{"compound": "AlGa2N3", "space_group": "I-4m2", "method": "PBEsol", "remark": "without LO-TO splitting", "highest zone-center phonon frequency [cm⁻¹]": 735}
{"compound": "VWSi4", "space_group": "P4/mmm", "method": "PET-OMAD-S (machine-learned potential)", "remark": "without LO-TO splitting", "highest zone-center phonon frequency [cm⁻¹]": 422}